DFT results

According to HSE06, the (100) surface plane of CsPO2S in P-1, #2 (O-terminated, with CsS beneath, from the bulk band edges) has an ionization potential (IP) of 6.59 eV.
At the HSE06 level, the (10-10) surface plane of 6H-WCr2Ba3O9 in P63/mmc, #194 (terminated by 2 O, with Ba2Cr2O2 beneath, from the bulk band edges) shows an ionization potential (IP) of 5.22 eV.
According to HSE06, the (100) surface plane of K3HoP2O8 in P21/m, #11 (terminated by a half layer of K, with O beneath, from the bulk band edges) (remark: 4f levels left out) has an ionization potential (IP) of 5.38 eV.
At the r²SCAN level, the (010) surface plane of Cr9In7S24 in Cm, #8 (In-terminated, with 2 S, InCr2S4, 2 S, Cr and CrS beneath, from the bulk band edges) shows an ionization potential (IP) of 5.74 eV.
According to r²SCAN, the (10-1) surface plane of PaK2F7 in C2/c, #15 (F-terminated, with K beneath, from the bulk band edges) has an ionization potential (IP) of 8.33 eV.
According to r²SCAN, the (111) surface plane of CdCu2GeSe2S2 in Fmm2, #42 (terminated by a half layer of Cd, with S beneath, from the bulk band edges) has an ionization potential (IP) of 5.29 eV.
According to r2SCAN+rVV10, the (010) surface plane of C8H8BF2LiN2O4 in P21/m, #11 (terminated by O (out of ON), with O, C, LiBF2, C, O, ON, C, 2 H, C, C, 2 H, 2 H, C, C, 2 H, C, ON, O, C, LiBF2, C, O, ON and C beneath, from the bulk band edges) has an ionization potential (IP) of 8.70 eV.
At the HSE06 level, the (21-31) surface plane of V3AsTe3 in P63/m, #176 (V-terminated, with Te beneath, from the bulk band edges) shows an ionization potential (IP) of 5.04 eV.
At the HSE06 level, the (001) surface of orthorhombic LaFeO3 in Pnma (ending in 2 O over O, from the bulk band edges) shows an ionization potential (IP) of 6.29 eV.
According to r2SCAN+rVV10, the (010) surface of C30H28CuN8O6S2 in P-1 (ending in S over C, N, H (out of H2N), Cu, C, HN (out of H2N) and C, from the bulk band edges) has an ionization potential (IP) of 6.50 eV.
According to r²SCAN, the (10-1) surface of 2-MnP4 in P-1 (ending in P over P and Mn, from the bulk band edges) has an ionization potential (IP) of 5.31 eV.
According to HSE06, the (01-12) surface plane of MnNiF6 in R-3, #148 (F-terminated, with 2 F beneath, from the bulk band edges) has an ionization potential (IP) of 10.19 eV.
According to HSE06, the (02-21) surface plane of RhTe6Br3 in R-3c, #167 (terminated by 2 Te, with Te beneath, from the bulk band edges) has an ionization potential (IP) of 6.25 eV.
At the HSE06 level, the (210) surface plane of ordered Mg0.75Zn0.25Te in P-43m, #215 (terminated by a half layer of MgZn, with Te beneath, from the bulk band edges) shows an ionization potential (IP) of 6.32 eV.
According to r2SCAN+rVV10, the (011) surface plane of GaNaK2P2 in Ibam, #72 (P-terminated, with K beneath, from the bulk band edges) has an ionization potential (IP) of 3.97 eV.
At the r²SCAN level, the (0001) surface plane of Nb4Sr5O15 in P-3c1, #165 (Sr-terminated, with 3 O beneath, from the bulk band edges) shows an ionization potential (IP) of 5.58 eV.
At the HSE06 level, the (001) surface plane of C5H3ClCuNS in P21/c, #14 (H-terminated, with H, C (out of CH), C (out of CN), Cl (out of CSCl), C, C, CS (out of CSCl), N (out of CN), H (out of CH), Cu and H beneath, from the bulk band edges) shows an ionization potential (IP) of 4.95 eV.
According to r²SCAN, the (10-10) surface plane of BaZn3B2O6F2 in P-3, #147 (terminated by a half layer of BaZn, with O beneath, from the bulk band edges) has an ionization potential (IP) of 6.44 eV.
At the HSE06 level, the (010) surface of C7H3AgN2O6 in P21/c (ending in O over ON, from the bulk band edges) shows an ionization potential (IP) of 7.11 eV.
According to HSE06, the (10-10) surface plane of MgSr2BaSi2O8 in P-3m1, #164 (terminated by a half layer of BaMg, with 2 O and SrSiO2 beneath, from the bulk band edges) has an ionization potential (IP) of 5.04 eV.
At the HSE06 level, the (10-14) surface of RbScO2 in R-3m (ending in O over RbSc, from the bulk band edges) shows an ionization potential (IP) of 4.46 eV.
According to r2SCAN+rVV10, the (01-1) surface plane of Ti2Se9 in P-1, #2 (terminated by 3 Se, with Se beneath, from the bulk band edges) has an ionization potential (IP) of 5.50 eV.
According to HSE06, the (011) surface of BaVO2(AsO4) in P21/c (ending in O over O and BaAs, from the bulk band edges) has an ionization potential (IP) of 8.28 eV.
According to HSE06, the (001) surface plane of BiGaNi2Zr2 in I-42d, #122 (terminated by 2 Ni, with Zr beneath, from the bulk band edges) has an ionization potential (IP) of 4.30 eV.
According to r²SCAN, the (011) surface plane of CuYCaS3 in Cmcm, #63 (Cu-terminated, with S beneath, from the bulk band edges) has an ionization potential (IP) of 5.88 eV.
At the r2SCAN+rVV10 level, the (110) surface plane of BiTeO3I in P21/c, #14 (O-terminated, with O (out of TeO2), Te, TeO (out of TeO2) and O beneath, from the bulk band edges) shows an ionization potential (IP) of 6.00 eV.
At the r²SCAN level, the (011) surface plane of RhScZnO4 in Imma, #74 (terminated by a half layer of Sc, with Zn beneath, from the bulk band edges) shows an ionization potential (IP) of 3.22 eV.
According to HSE06, the (100) surface plane of α-BaSnP2O8 (O-terminated, with O beneath, from the bulk band edges) has an ionization potential (IP) of 9.95 eV.
At the HSE06 level, the (10-10) surface plane of Hf2N2S in P-3m1, #164 (terminated by a half layer of S, with HfN beneath, from the bulk band edges) shows an ionization potential (IP) of 6.17 eV.
At the HSE06 level, the (100) surface plane of ZnBa2S3 in Pnma, #62 (Ba-terminated, with S and S beneath, from the bulk band edges) shows an ionization potential (IP) of 4.32 eV.
At the r2SCAN+U level, the (0001) surface of Ba2La2NiTe2O12 in R-3 (ending in Ba over 3 O, from the bulk band edges) shows an ionization potential (IP) of 4.82 eV.
According to HSE06, the (010) surface plane of Rh2O3(II)-type In2O3 (O-terminated, with 2 O beneath, from the bulk band edges) has an ionization potential (IP) of 8.27 eV. Experiment gives In2O3 (Ia-3) an ionisation energy of 8.15 eV.